Calculated properties

r²SCAN+U run on Ba4MgU3O12 (C2/m) finished: μ_0M = 0.14 T
r²SCAN run on LaCaSi3 (Cmcm, No. 63) finished: number of electrons in occupied 5d states per La atom = 2.3, occupied La 5d band center relative to the Fermi level = -2.54 eV, number of electrons in occupied 4f states per La atom = 0.2, occupied La 4f band center relative to the Fermi level = -1.36 eV, number of electrons in occupied 3p states per Si atom = 3.0, occupied Si 3p band center relative to the Fermi level = -3.57 eV
r²SCAN run on CuPt2B (Cmcm, No. 63) finished: absolute value of the nuclear quadrupole coupling constant of boron = 0.161 MHz, frequency of the uppermost B NQR line = 0.082 MHz
HSE06 run on PdAgO2 (I4122, No. 98) finished: size of the largest magnetic moment inside any silver atomic sphere = 0.45 μ_B, size of the largest magnetic moment inside any oxygen atomic sphere = 0.24 μ_B
r²SCAN run on ScMgZr2N (P4/mmm) (remark: metallic, and in good metals electrons carry most of the heat) finished: electronic thermal conductivity LσT at 300 K (Wiedemann–Franz) = 30 W/m·K, bulk-to-shear modulus ratio = 1.45, v_l = 6.93 km s⁻¹, shear-wave speed c_s = 4.15 km s⁻¹, v_m = 4.59 km s⁻¹, Debye temperature θ_D = 518 K, κ_L,min = 1.2 W/m·K
r²SCAN run on U2SbO2 (I4/mmm) finished: position of the reflectivity dip = 480 nm, reflectivity at the bottom of the spectral dip = 28 %
r²SCAN run on MnP-type PdGe (Pnma) finished: calculated VBM–CBM gap = 0.00 eV
r²SCAN+rVV10 run on Y4PI5 (C2/m, No. 12) finished: DOS at E_F = 0.28 per eV per atom